First-principles data

With r2SCAN, we obtain for InTi3N2 (P6_3/mmc, #194) (spin-orbit: if heavy) a logarithmic average phonon frequency ω_log in r2SCAN, including any spin-orbit correction of 32.6 meV, a clean-limit London penetration depth (r2SCAN, with any spin-orbit correction) of 90 nm, a coherence length ξ of the defect-free superconductor from r2SCAN, with any correction for spin-orbit interaction of 29 nm, a relative width of the superconducting gap distribution on the Fermi surface in r2SCAN, with any spin-orbit coupling correction of 46 %, a λ⟨ω²⟩ (r2SCAN, with any SOC correction) of 1093 meV² and a pair-breaking current density in the absence of defects of 43 MA/cm².
With r2SCAN, we obtain for Ti2V3C5 (R-3m, #166) (spin-orbit: if heavy) a logarithmic average phonon frequency ω_log in r2SCAN, including any spin-orbit correction of 27.8 meV, a clean-limit London penetration depth (r2SCAN, with any spin-orbit correction) of 69 nm, a coherence length ξ of the defect-free superconductor from r2SCAN, with any correction for spin-orbit interaction of 15 nm, a relative width of the superconducting gap distribution on the Fermi surface in r2SCAN, with any spin-orbit coupling correction of 72 % and a λ⟨ω²⟩ (r2SCAN, with any SOC correction) of 1405 meV².
With r2SCAN, we obtain for Rb3Ag (P2_1/m, #11) (spin-orbit: if heavy) a logarithmic average phonon frequency ω_log in r2SCAN, including any spin-orbit correction of 3.5 meV and a λ⟨ω²⟩ of 3 meV².
With r2SCAN, we obtain for Sc7O8 (Fm-3m, #225) (spin-orbit: if heavy) a logarithmic average phonon frequency ω_log in r2SCAN, including any spin-orbit correction of 32.6 meV, a clean-limit London penetration depth (r2SCAN, with any spin-orbit correction) of 53 nm, a superconducting coherence length in the clean limit of 120 nm, a relative width of the superconducting gap distribution on the Fermi surface in r2SCAN, with any spin-orbit coupling correction of 35 % and a λ⟨ω²⟩ (r2SCAN, with any SOC correction) of 753 meV².
Calculations on TiV2C3 (P-3m1, #164) (spin-orbit: if heavy) with r2SCAN yield a logarithmic average phonon frequency ω_log in r2SCAN, including any spin-orbit correction of 32.1 meV, a clean-limit London penetration depth (r2SCAN, with any spin-orbit correction) of 63 nm, a coherence length ξ of the defect-free superconductor from r2SCAN, with any correction for spin-orbit interaction of 21 nm, a relative width of the superconducting gap distribution on the Fermi surface in r2SCAN, with any spin-orbit coupling correction of 39 % and a λ⟨ω²⟩ (r2SCAN, with any SOC correction) of 1430 meV².
With r2SCAN, we obtain for LiSc2O3 (P-3m1, #164) (spin-orbit: if heavy) a logarithmic average phonon frequency ω_log in r2SCAN, including any spin-orbit correction of 15.8 meV, a clean-limit London penetration depth (r2SCAN, with any spin-orbit correction) of 84 nm, a coherence length ξ of the defect-free superconductor from r2SCAN, with any correction for spin-orbit interaction of 12 nm, a relative width of the superconducting gap distribution on the Fermi surface in r2SCAN, with any spin-orbit coupling correction of 53 % and a λ⟨ω²⟩ (r2SCAN, with any SOC correction) of 847 meV².
With Eliashberg theory (on r2SCAN's linear response, with PBEsol's spin-orbit correction), we obtain for Ge2Te3 (R-3m) (spin-orbit: if heavy) a logarithmic average phonon frequency ω_log in r2SCAN, including any spin-orbit correction of 7.2 meV, a clean-limit London penetration depth (r2SCAN, with any spin-orbit correction) of 72 nm, a coherence length ξ of the defect-free superconductor from r2SCAN, with any correction for spin-orbit interaction of 62 nm, a relative width of the superconducting gap distribution on the Fermi surface in r2SCAN, with any spin-orbit coupling correction of 18 % and a λ⟨ω²⟩ (r2SCAN, with any SOC correction) of 94 meV².
Calculations on Sc2Tc3Ni (R-3m, #166) (spin-orbit: if heavy) with r2SCAN yield a logarithmic average phonon frequency ω_log in r2SCAN, including any spin-orbit correction of 18.5 meV, a clean-limit London penetration depth (r2SCAN, with any spin-orbit correction) of 46 nm, a coherence length ξ of the defect-free superconductor from r2SCAN, with any correction for spin-orbit interaction of 199 nm, a relative width of the superconducting gap distribution on the Fermi surface in r2SCAN, with any spin-orbit coupling correction of 77 %, a λ⟨ω²⟩ (r2SCAN, with any SOC correction) of 232 meV² and a pair-breaking current density in the absence of defects of 24 MA/cm².
With r2SCAN, we obtain for NbV2 (Fd-3m, #227) (spin-orbit: if heavy) a logarithmic average phonon frequency ω_log in r2SCAN, including any spin-orbit correction of 18.8 meV, a clean-limit London penetration depth (r2SCAN, with any spin-orbit correction) of 88 nm, a coherence length ξ of the defect-free superconductor from r2SCAN, with any correction for spin-orbit interaction of 6 nm, a relative width of the superconducting gap distribution on the Fermi surface in r2SCAN, with any spin-orbit coupling correction of 32 %, a λ⟨ω²⟩ (r2SCAN, with any SOC correction) of 583 meV² and a superconducting thermodynamic critical field B_c at T = 0 K of 442 mT.
Calculations on VTc2Si (P4/mmm, #123) (spin-orbit: if heavy) with r2SCAN yield a logarithmic average phonon frequency ω_log in r2SCAN, including any spin-orbit correction of 22.4 meV, a clean-limit London penetration depth (r2SCAN, with any spin-orbit correction) of 47 nm, a coherence length ξ of the defect-free superconductor from r2SCAN, with any correction for spin-orbit interaction of 301 nm, a relative width of the superconducting gap distribution on the Fermi surface in r2SCAN, with any spin-orbit coupling correction of 45 % and a λ⟨ω²⟩ (r2SCAN, with any SOC correction) of 300 meV².
With r2SCAN, we obtain for Rb2BaCu (P-3m1, #164) (spin-orbit: if heavy) a logarithmic average phonon frequency ω_log in r2SCAN, including any spin-orbit correction of 6.2 meV and a λ⟨ω²⟩ of 13 meV².
Calculations on Pd4Be7Si (P-3m1, #164) (spin-orbit: if heavy) with r2SCAN yield a logarithmic average phonon frequency ω_log in r2SCAN, including any spin-orbit correction of 17.8 meV, a clean-limit London penetration depth (r2SCAN, with any spin-orbit correction) of 53 nm, a coherence length ξ of the defect-free superconductor from r2SCAN, with any correction for spin-orbit interaction of 471 nm, a relative width of the superconducting gap distribution on the Fermi surface in r2SCAN, with any spin-orbit coupling correction of 59 % and a λ⟨ω²⟩ (r2SCAN, with any SOC correction) of 619 meV².
Calculations on Nb3BN (R-3, #148) (spin-orbit: if heavy) with r2SCAN yield a logarithmic average phonon frequency ω_log in r2SCAN, including any spin-orbit correction of 23.9 meV, a clean-limit London penetration depth (r2SCAN, with any spin-orbit correction) of 73 nm, a coherence length ξ of the defect-free superconductor from r2SCAN, with any correction for spin-orbit interaction of 42 nm, a relative width of the superconducting gap distribution on the Fermi surface in r2SCAN, with any spin-orbit coupling correction of 28 % and a λ⟨ω²⟩ (r2SCAN, with any SOC correction) of 847 meV².
Calculations on ScZr2Nb5Cu4 (P4/mmm, #123) (spin-orbit: if heavy) with r2SCAN yield a logarithmic average phonon frequency ω_log in r2SCAN, including any spin-orbit correction of 13.5 meV, a clean-limit London penetration depth (r2SCAN, with any spin-orbit correction) of 59 nm, a coherence length ξ of the defect-free superconductor from r2SCAN, with any correction for spin-orbit interaction of 30 nm, a relative width of the superconducting gap distribution on the Fermi surface in r2SCAN, with any spin-orbit coupling correction of 76 % and a λ⟨ω²⟩ (r2SCAN, with any SOC correction) of 263 meV².
Calculations on ZrNbN (P4/nmm, #129) (spin-orbit: if heavy) with r2SCAN yield a logarithmic average phonon frequency ω_log in r2SCAN, including any spin-orbit correction of 19.3 meV, a clean-limit London penetration depth (r2SCAN, with any spin-orbit correction) of 54 nm, a coherence length ξ of the defect-free superconductor from r2SCAN, with any correction for spin-orbit interaction of 42 nm, a relative width of the superconducting gap distribution on the Fermi surface in r2SCAN, with any spin-orbit coupling correction of 48 % and a λ⟨ω²⟩ (r2SCAN, with any SOC correction) of 566 meV².
With r2SCAN, we obtain for Mg3B4O (R-3m, #166) (spin-orbit: if heavy) a logarithmic average phonon frequency ω_log in r2SCAN, including any spin-orbit correction of 59.2 meV, a clean-limit London penetration depth (r2SCAN, with any spin-orbit correction) of 54 nm, a coherence length ξ of the defect-free superconductor from r2SCAN, with any correction for spin-orbit interaction of 37 nm, a relative width of the superconducting gap distribution on the Fermi surface in r2SCAN, with any spin-orbit coupling correction of 161 % and a λ⟨ω²⟩ (r2SCAN, with any SOC correction) of 2851 meV².
Calculations on Ga3S4 (P-3m1, #164) (spin-orbit: if heavy) with r2SCAN yield a logarithmic average phonon frequency ω_log in r2SCAN, including any spin-orbit correction of 12.0 meV, a clean-limit London penetration depth (r2SCAN, with any spin-orbit correction) of 121 nm, a coherence length ξ of the defect-free superconductor from r2SCAN, with any correction for spin-orbit interaction of 27 nm, a relative width of the superconducting gap distribution on the Fermi surface in r2SCAN, with any spin-orbit coupling correction of 35 % and a λ⟨ω²⟩ (r2SCAN, with any SOC correction) of 328 meV².
With r2SCAN, we obtain for Heusler Ni2ZnGe (spin-orbit: if heavy) a logarithmic average phonon frequency ω_log in r2SCAN, including any spin-orbit correction of 10.3 meV, a clean-limit London penetration depth (r2SCAN, with any spin-orbit correction) of 36 nm, a coherence length ξ of the defect-free superconductor from r2SCAN, with any correction for spin-orbit interaction of 337 nm, a relative width of the superconducting gap distribution on the Fermi surface in r2SCAN, with any spin-orbit coupling correction of 106 % and a λ⟨ω²⟩ (r2SCAN, with any SOC correction) of 113 meV².
Calculations on Nb2In2N (P6_3/mmc, #194) (spin-orbit: if heavy) with r2SCAN yield a logarithmic average phonon frequency ω_log in r2SCAN, including any spin-orbit correction of 19.9 meV, a clean-limit London penetration depth (r2SCAN, with any spin-orbit correction) of 72 nm, a coherence length ξ of the defect-free superconductor from r2SCAN, with any correction for spin-orbit interaction of 27 nm, a relative width of the superconducting gap distribution on the Fermi surface in r2SCAN, with any spin-orbit coupling correction of 57 %, a λ⟨ω²⟩ (r2SCAN, with any SOC correction) of 760 meV² and a pair-breaking current density in the absence of defects of 72 MA/cm².
With r2SCAN, we obtain for NaC6 (Pmmm, #47) (spin-orbit: if heavy) a logarithmic average phonon frequency ω_log in r2SCAN, including any spin-orbit correction of 54.1 meV, a clean-limit London penetration depth (r2SCAN, with any spin-orbit correction) of 53 nm, a coherence length ξ of the defect-free superconductor from r2SCAN, with any correction for spin-orbit interaction of 12 nm, a relative width of the superconducting gap distribution on the Fermi surface in r2SCAN, with any spin-orbit coupling correction of 65 % and a λ⟨ω²⟩ (r2SCAN, with any SOC correction) of 8726 meV².
With r2SCAN, we obtain for Ti4N3Cl2 (P-3m1, #164) (spin-orbit: if heavy) a logarithmic average phonon frequency ω_log in r2SCAN, including any spin-orbit correction of 25.9 meV, a clean-limit London penetration depth (r2SCAN, with any spin-orbit correction) of 74 nm, a coherence length ξ of the defect-free superconductor from r2SCAN, with any correction for spin-orbit interaction of 70 nm, a relative width of the superconducting gap distribution on the Fermi surface in r2SCAN, with any spin-orbit coupling correction of 42 % and a λ⟨ω²⟩ (r2SCAN, with any SOC correction) of 645 meV².
Calculations on Mo2B (I4/m, #87) (spin-orbit: if heavy) with r2SCAN yield a logarithmic average phonon frequency ω_log in r2SCAN, including any spin-orbit correction of 25.1 meV, a clean-limit London penetration depth (r2SCAN, with any spin-orbit correction) of 51 nm, a coherence length ξ of the defect-free superconductor from r2SCAN, with any correction for spin-orbit interaction of 39 nm, a relative width of the superconducting gap distribution on the Fermi surface in r2SCAN, with any spin-orbit coupling correction of 39 % and a λ⟨ω²⟩ (r2SCAN, with any SOC correction) of 666 meV².
Calculations on Cs3Ag (P63/mcm) (spin-orbit: if heavy) with r2SCAN yield a logarithmic average phonon frequency ω_log in r2SCAN, including any spin-orbit correction of 2.1 meV and a λ⟨ω²⟩ of 2 meV².
Calculations on Co2NiGe6 (P-3m1, #164) (spin-orbit: if heavy) with r2SCAN yield a logarithmic average phonon frequency ω_log in r2SCAN, including any spin-orbit correction of 17.3 meV, a clean-limit London penetration depth (r2SCAN, with any spin-orbit correction) of 44 nm, a coherence length ξ of the defect-free superconductor from r2SCAN, with any correction for spin-orbit interaction of 4894 nm and a λ⟨ω²⟩ (r2SCAN, with any SOC correction) of 153 meV².